Computed values

[GW (G0W0 from PBE)] orthorhombic SnGeO₄ (space group Cmmm, No. 65): theoretical band gap Eg = 2.70 eV
[PBE] orthorhombic PdAg₅Sn₂ (space group Pmm2, No. 25), +3% biaxial strain in the (100) plane (remark: doubtful): near-Fermi-level density of states (DOS, window half-width ≈ 0.2 eV) = 0.281 states/eV per atom, energy relative to the unstrained structure = 12.16 meV/atom
[vdW-DF-C09] tetragonal NaLaVO₄ (space group I4mm, No. 107), +3.6% shear strain between [001] and [100]: near-Fermi-level density of states (DOS, window half-width ≈ 0.2 eV) = 0.494 states/eV per atom, spin polarisation near the Fermi level = 86.30 %, highest spin moment of any atom = 0.662 μ_B
[PBEsol] cubic double perovskite Ba₂AgO₆I: V/N = 14.9 Å^3/atom